First-principles data

A S atom occupying a Sb lattice site (S_Sb) (site 2 of 2) in ordered GaP0.5Sb0.5 (P3m1, #156) (1 out of 8) was studied in r²SCAN+SOC (remark: doubtful), where its substitution energy equals -0.3 eV.
Within PBEsol, Nb2ZnAl3 (P6_3/mmc, #194) is found to have a bulk modulus of 152 GPa.